In5C3N (P63mc) by r2SCAN → calculated band gap 0.00 eV